Calculated properties

cation–anion codoped Pca2₁ Hf0.5Zr0.5O2 (Al on 6.25% of cation sites, Cl on 3.12% of anion sites), fully relaxed, one Hf15Zr15Al2O62Cl2 special quasirandom structure (SQS), single-domain, x_1 along the long axis and x_3 along P, with P referenced to fluorite; LDA (remark: not checked against measurements); piezoelectric coefficient e33 -1.92 C/m²; piezoelectric coefficient e31 -2.02 C/m²; piezoelectric coefficient e32 -1.95 C/m²; piezoelectric coefficient e15 -0.33 C/m²; piezoelectric coefficient e24 0.61 C/m²